Calculated properties

When a sheet of ZrTaS2Se2 (Pm) (2 layers) is calculated with r²SCAN+rVV10 (remark: doubtful), the density of states within about 0.2 eV of the Fermi level is 0.396 states/eV per atom.
When AgPd$_3$ (Pm$\bar{3}$m) is calculated with GGA-PBE, the density of states within about 0.4 eV of the Fermi level is 0.973 states/eV per atom, the shear modulus (Hill average) is 42.40 GPa, the Young's modulus (Hill average) is 115.8 GPa, the Poisson's ratio (Hill average) is 0.365, the longitudinal speed of sound in a polycrystal is 4.227 km/s and the transverse speed of sound in a polycrystal is 1.947 km/s.
We ran HSE06@PBE on a two-dimensional crystal of LiO$_2$Sb (P4mm) (N = 4 layers) and found that its theoretical band gap is 2.11 eV.
When the CO$_4$Si (110) surface (C222$_1$) (t$_{film}$ = 13.5 Å) is calculated with r²SCAN (remark: doubtful: it includes the strain energy of another functional's geometry), the surface energy is 0.23 J/m2.
When Ti5CN4 (C2/m) is calculated with GGA-PBEsol, the density of states within about 0.4 eV of the Fermi level is 0.361 states/eV per atom.
We ran HSE03 on the AsGaIn$_2$P$_2$ (11$\bar{2}$0) surface (P3m1) (t$_{film}$ = 8.2 Å) and found that its theoretical smallest direct gap is 1.820 eV.
We ran GGA-PBEsol on a neutral Ce-site vacancy in Ce$_2$LaO$_3$ (P$\bar{3}$m1) (supercell size: 24 atoms) and found that its mean outward shift of the defect site's first shell of neighbours is 0.102 Å and its largest shift of a host atom is 0.126 Å.
When Al$_3$Pb (Pm$\bar{3}$m) is calculated with PET-MAD-S 1.6 (machine-learned potential), the energy of formation is 0.33 eV/atom.
We ran optB86b-vdW on the L12 AuCu$_3$ (111) surface (Pm$\bar{3}$m) (t$_{film}$ = 6.4 Å) (remark: doubtful: the k-mesh, or the interpolation on it, may be too coarse) and found that its work function is 5.12 eV.
We ran LAK on zinc-blende tin monocarbide and found that its volume is 16.6 Å³/atom.
We ran r²SCAN on In$_5$P$_3$Sb$_2$ (Imm2) and found that its lattice constant a is 4.356 Å, its lattice constant b is 21.88 Å, its lattice constant c is 6.129 Å, its density is 5.177 g/cm³, its mean distance to the nearest neighbour is 2.608 Å and its shortest distance between two atoms is 2.553 Å.
When the Ga$_3$In$_2$Sb$_5$ (11$\bar{2}$0) surface (R3m) (t$_{film}$ = 8.9 Å) is calculated with LDA, the electron affinity is 4.01 eV.